Computed values

orthorhombic CaFeO$_{3}$(100) surface (5.3 Å thick film) was studied in r2SCAN, where its surface formation energy equals 0.93 J/m^2.

A film, in (010) orientation, of VMo$_{3}$ (≈9-Å-thick layer, film plane {110} in the underlying cubic frame, outermost V exchanged for Ti) was studied in vdW-DF3-opt2, where its WF equals 4.80 eV.

Within HSE06, trigonal Ta$_{2}$N(11$\bar{2}$0) surface (P$\bar{3}$1m) (7.9 Å thick film) is found to have a calculated E$_{g}$ of 0.00 eV. Experimentally, bulk Ta2N (hexagonal, P63/mmc) has a band gap of 0 eV (metallic, no gap).

Pd substituting for Pb (site 1 of 2) in Pb3O4 (Pbam) (1 in 12) was studied in PBEsol, where its calculated largest E$_{g}$ near the Fermi energy equals 0.591 eV and its calculated highest occupied to lowest unoccupied eigenvalue gap equals 0.591 eV. Experiment gives undoped Pb3O4 (red lead, P42/mbc) a band gap of 2.14 eV.

hexagonal BaAgBi (P$\bar{6}$m2) was studied in HSE06 (remark: doubtful), where its near-Fermi-level density of states (DOS, window half-width ≈ 0.4 eV) equals 0.072 states/eV per atom.

Within PBEsol, SrSnF6 (Fm-3m) is found to have a ΔE$_{f}$ of -3.08 eV per atom.

Within MACE-MPA-0 (machine-learned potential), monoclinic HfTi$_{2}$Te$_{2}$Se$_{4}$ (C2/c) (remark: doubtful: it includes the strain energy of another functional's geometry) is found to have a ΔH$_{mix}$ relative to HfTi$_{2}$Se$_{6}$ (P$\bar{3}$1c) and HfTi$_{2}$Te$_{6}$ (P$\bar{3}$1c) of -10.28 meV per atom.

Within HSE06, silicon replacing tin (Si$_\text{Sn}$) in cubic BaSrHgSn (F$\bar{4}$3m) (1-in-8 replacement) is found to have a calculated largest E$_{g}$ near the Fermi energy of 0.462 eV and a calculated highest occupied to lowest unoccupied eigenvalue gap of 0.462 eV.